Crystal & Space group & Case & Method & Remark & Result \\
\hline
CTa$_2$ & P-3m1 & V_Ta–B complex, B coordinated by 1 C and 4 Ta, vacancy formation energy included, B from B$_2$H$_6$ releasing H$_2$, removed Ta referenced to elemental Ta & r2SCAN & not checked against measurements & solution energy (without zero-point energy) 4.43 eV; solution energy (with zero-point energy) 4.07 eV \\
Pd2Si & P-62m & Hf on Pd's site, the lowest of the inequivalent sites, rich limits set by the pure elements or spontaneous vacancies, ignoring other compounds & r2SCAN & not checked against measurements; the whole cell distorts, so it may depend on the cell's size & solution energy (Pd-rich, Hf from bulk Hf) -0.16 eV; solution energy (Si-rich, Hf from bulk Hf) -1.19 eV \\
CMo & P-6m2 & Ag in an interstitial position & PBEsol on r2SCAN geometries & not checked against measurements; it pushes an atom of C off its site & solution energy (against bulk Ag) 11.19 eV \\
HfC & Fm-3m & interstitial Ti & PBEsol on r2SCAN geometries & not checked against measurements & solution energy (against bulk Ti) 7.28 eV \\
Mo$_3$Si & Pm-3n & Y substituting for Si, chemical potentials bounded by the elemental phases or spontaneous vacancy formation, competing compounds not considered & PBEsol on r2SCAN geometries & not checked against measurements & solution energy (Mo-rich, Y from bulk Y) 3.00 eV; solution energy (Si-rich, Y from bulk Y) 4.48 eV \\
B$_2$Hf & P6/mmm & Bi substituting for B & PBEsol on r2SCAN geometries & not checked against measurements; may not be converged with the cell's size & solution energy (against bulk Bi and bulk B) 11.36 eV \\
Ni3Si & Pm-3m & Li on Si's site, rich limits set by the pure elements or spontaneous vacancies, ignoring other compounds & optB86b-vdW on r2SCAN geometries & not checked against measurements & solution energy (Ni-rich, Li from bulk Li) 0.15 eV; solution energy (Si-rich, Li from bulk Li) 1.95 eV \\
Al$_3$Nb & I4/mmm & Ir substituting for Nb, chemical potentials bounded by the elemental phases or spontaneous vacancy formation, competing compounds not considered & RPBE on r2SCAN geometries & not checked against measurements & solution energy (Nb-rich, Ir from bulk Ir) 0.45 eV; solution energy (Al-rich, Ir from bulk Ir) -1.22 eV \\